First-principles data

Q: What does HSE give for the (001) surface of CdGa2SnO6 in C2/c (8.3 Å film)?
A: The average nearest-neighbour interatomic distance is 1.865 Å, the film thickness (nucleus to nucleus) is 7.487 Å and the minimum atomic pair distance r_min is 1.714 Å.

Task: estimate the HSE result for the (110) surface of Na2AgCl3 in I4/mmm (11.1 Å film).
Answer: average nearest-neighbour interatomic distance 2.757 Å, film thickness (nucleus to nucleus) 8.550 Å and minimum atomic pair distance r_min 2.738 Å

Task: estimate the GGA-PBEsol result for the (001) surface plane of monoclinic CrPd₃Au in C2/c (4.5 Å film) (remark: not the ground state).
Answer: average nearest-neighbour interatomic distance 2.647 Å, film thickness (nucleus to nucleus) 2.581 Å and minimum atomic pair distance r_min 2.597 Å

Task: estimate the r²SCAN result for the (11-20) surface plane of hexagonal Ti₄GaSn in P-6m2 (6.9 Å film).
Answer: average nearest-neighbour interatomic distance 2.703 Å, film thickness (nucleus to nucleus) 5.501 Å and minimum atomic pair distance r_min 2.626 Å

Q: What does r²SCAN give for the (111) surface plane of cubic WAl in Fd-3m (10.8 Å film)?
A: The average nearest-neighbour interatomic distance is 2.612 Å, the film thickness (nucleus to nucleus) is 9.645 Å and the minimum atomic pair distance r_min is 2.581 Å.

Task: estimate the r²SCAN+D3(BJ) result for a 2D sheet of monoclinic ordered ZrS₀.₅SeTe₀.₅ in Cm (1 layer).
Answer: average nearest-neighbour interatomic distance 2.659 Å, thickness between the outermost atoms 3.442 Å, a-axis length 3.816 Å and b 6.595 Å

Task: estimate the r²SCAN result for the (110) surface plane of tetragonal Y₃ScAg₂ in P4/mmm (10.1 Å film).
Answer: average nearest-neighbour interatomic distance 3.046 Å, film thickness (nucleus to nucleus) 7.818 Å and minimum atomic pair distance r_min 3.001 Å

Q: What does r²SCAN give for the (100) surface plane of tetragonal Pd₆ZnSi in I4/mmm (10.1 Å film)?
A: The average nearest-neighbour interatomic distance is 2.552 Å, the film thickness (nucleus to nucleus) is 8.831 Å and the minimum atomic pair distance r_min is 2.387 Å.

Q: What does HSE give for the (001) surface plane of monoclinic BaCuBSe₃ in C2/m (7.1 Å film)?
A: The average nearest-neighbour interatomic distance is 2.222 Å, the film thickness (nucleus to nucleus) is 4.526 Å and the minimum atomic pair distance r_min is 1.944 Å.

Q: What does r²SCAN give for the (010) surface plane of orthorhombic ScZr₄In in Cmmm (14.1 Å film)?
A: The average nearest-neighbour interatomic distance is 3.096 Å, the film thickness (nucleus to nucleus) is 11.68 Å and the minimum atomic pair distance r_min is 3.096 Å.

Q: What does HSE06+D3 give for a 2D sheet of rhombohedral CaPS₃ in R-3 (3 layers)?
A: The average nearest-neighbour interatomic distance is 2.185 Å, the thickness between the outermost atoms is 16.64 Å and the average interlayer distance d is 6.657 Å.

Task: estimate the r²SCAN result for the (010) surface plane of monoclinic Ba₆PN₂ in C2/m (6.2 Å film).
Answer: average nearest-neighbour interatomic distance 2.515 Å, film thickness (nucleus to nucleus) 6.623 Å and minimum atomic pair distance r_min 2.293 Å

Task: estimate the r²SCAN result for the (11-20) surface plane of rhombohedral Ba₂IrNiZn₆ in R-3m (13.2 Å film).
Answer: average nearest-neighbour interatomic distance 2.552 Å, film thickness (nucleus to nucleus) 12.17 Å and minimum atomic pair distance r_min 2.304 Å

Task: estimate the r²SCAN result for the (001) surface of CuPtSb in Cmce (12.9 Å film).
Answer: average nearest-neighbour interatomic distance 2.597 Å, film thickness (nucleus to nucleus) 12.57 Å and minimum atomic pair distance r_min 2.531 Å

Q: What does r²SCAN give for the (110) surface plane of cubic MgLaAgIn in F-43m (12.9 Å film)?
A: The average nearest-neighbour interatomic distance is 3.046 Å, the film thickness (nucleus to nucleus) is 11.06 Å and the minimum atomic pair distance r_min is 2.974 Å.

Task: estimate the r²SCAN result for the (11-20) surface of VW2CN2 in P-6m2 (5.7 Å film).
Answer: average nearest-neighbour interatomic distance 2.022 Å, film thickness (nucleus to nucleus) 4.165 Å and minimum atomic pair distance r_min 1.917 Å

Q: What does r²SCAN give for the (101) surface plane of tetragonal Mg₂Y₃Sc in P4/mmm (7.0 Å film)?
A: The average nearest-neighbour interatomic distance is 3.268 Å, the film thickness (nucleus to nucleus) is 5.457 Å and the minimum atomic pair distance r_min is 3.210 Å.

Task: estimate the r²SCAN result for the (010) surface plane of monoclinic W₂Ga₂Al₇ in C2/m (4.1 Å film).
Answer: average nearest-neighbour interatomic distance 2.623 Å, film thickness (nucleus to nucleus) 3.684 Å and minimum atomic pair distance r_min 2.577 Å

Q: What does r²SCAN give for the (110) surface plane of tetragonal ZrPdAg in I4mm (9.8 Å film)?
A: The average nearest-neighbour interatomic distance is 2.745 Å, the film thickness (nucleus to nucleus) is 7.452 Å and the minimum atomic pair distance r_min is 2.658 Å.

Q: What does r²SCAN give for the (001) surface plane of orthorhombic Pd₈Zn₂As in Immm (19.7 Å film)?
A: The average nearest-neighbour interatomic distance is 2.541 Å, the film thickness (nucleus to nucleus) is 17.98 Å and the minimum atomic pair distance r_min is 2.399 Å.

Task: estimate the r²SCAN result for the (11-20) surface plane of hexagonal Hf₄GeC₂Bi in P-6m2 (6.7 Å film).
Answer: average nearest-neighbour interatomic distance 2.323 Å, film thickness (nucleus to nucleus) 6.001 Å and minimum atomic pair distance r_min 2.128 Å

Q: What does HSE give for the (100) surface plane of orthorhombic ordered CdS₀.₂Te₀.₈ in Imm2 (4.5 Å film)?
A: The average nearest-neighbour interatomic distance is 2.647 Å, the film thickness (nucleus to nucleus) is 3.224 Å and the minimum atomic pair distance r_min is 2.461 Å.

Q: What does r²SCAN give for the (100) surface of ZrCoGe in P4/nmm (3.8 Å film)?
A: The average nearest-neighbour interatomic distance is 2.391 Å, the film thickness (nucleus to nucleus) is 2.440 Å and the minimum atomic pair distance r_min is 2.342 Å.

Task: estimate the r²SCAN result for the (10-10) surface plane of rhombohedral ThNF in R-3m (3.4 Å film).
Answer: average nearest-neighbour interatomic distance 2.287 Å, film thickness (nucleus to nucleus) 2.573 Å and minimum atomic pair distance r_min 2.082 Å

Task: estimate the r²SCAN result for the (110) surface plane of tetragonal Sr₂AgZn in P4/mmm (8.2 Å film).
Answer: average nearest-neighbour interatomic distance 3.286 Å, film thickness (nucleus to nucleus) 5.546 Å and minimum atomic pair distance r_min 3.203 Å

Q: What does HSE06+D3 give for a sheet of Bi2OS2 in C2/m (1 layer)?
A: The average nearest-neighbour interatomic distance is 2.366 Å, the thickness between the outermost atoms is 3.408 Å, the a-axis length is 4.218 Å and the b is 10.35 Å.

Q: What does GGA-PBEsol give for the (110) surface plane of orthorhombic RbUAuTe₃ in Cmcm (12.5 Å film)?
A: The average nearest-neighbour interatomic distance is 2.898 Å, the film thickness (nucleus to nucleus) is 11.29 Å and the minimum atomic pair distance r_min is 2.642 Å.

Task: estimate the r²SCAN result for the (100) surface plane of monoclinic TiWO₃ in C2/m (10.4 Å film).
Answer: average nearest-neighbour interatomic distance 1.973 Å, film thickness (nucleus to nucleus) 10.11 Å and minimum atomic pair distance r_min 1.788 Å

Task: estimate the r²SCAN result for the (110) surface plane of triclinic FeN₄ in P-1 (3.6 Å film).
Answer: average nearest-neighbour interatomic distance 1.295 Å, film thickness (nucleus to nucleus) 5.403 Å and minimum atomic pair distance r_min 1.152 Å

Task: estimate the r²SCAN result for the (100) surface plane of tetragonal BaAg₂In₂ in P4/nmm (4.8 Å film).
Answer: average nearest-neighbour interatomic distance 2.907 Å and minimum atomic pair distance r_min 2.787 Å

Q: What does r²SCAN give for the (100) surface plane of tetragonal AuCu₃ in I4/mmm (3.7 Å film)?
A: The average nearest-neighbour interatomic distance is 2.527 Å, the film thickness (nucleus to nucleus) is 2.051 Å and the minimum atomic pair distance r_min is 2.499 Å.

Q: What does r²SCAN give for the (10-10) surface plane of hexagonal Ti₂RuAl₃ in P6₃/mmc (4.4 Å film)?
A: The average nearest-neighbour interatomic distance is 2.525 Å, the film thickness (nucleus to nucleus) is 2.980 Å and the minimum atomic pair distance r_min is 2.492 Å.